Calculated properties

At the r2SCAN level, the silicon–titanium complex (Si_C–Ti_Si) in 4H-silicon carbide (4H polytype, charge +1, C3v symmetry, atom: the defect's Si, with 3 Si and 1 Ti as neighbours) shows a largest eigenvalue of the on-site force-constant matrix (all other atoms held fixed) of 21.9 eV/Å², an on-site IFC (intermediate axis, other atoms fixed) of 21.7 eV/Å² and an on-site IFC (softest axis, other atoms fixed) of 16.0 eV/Å². At the r2SCAN level, Fe on Ga's site next to S on N's site in wurtzite GaN in P63mc (charge 0, Cs symmetry, atom: the defect's S, with 3 Ga and 1 Fe as neighbours) shows a largest eigenvalue of the on-site force-constant matrix (all other atoms held fixed) of 17.4 eV/Å², an on-site IFC (intermediate axis, other atoms fixed) of 16.6 eV/Å² and an on-site IFC (softest axis, other atoms fixed) of 15.4 eV/Å². According to r2SCAN, the zirconium–oxygen complex (Zr_La–Oᵢ) in A-type lanthana (charge +2, at a 6-fold site of O, C1 symmetry, atom: the defect's O, with 1 O, 1 Zr and 3 La as neighbours) has a largest eigenvalue of the on-site force-constant matrix (all other atoms held fixed) of 30.1 eV/Å², an on-site IFC (intermediate axis, other atoms fixed) of 9.85 eV/Å² and an on-site IFC (softest axis, other atoms fixed) of 1.53 eV/Å².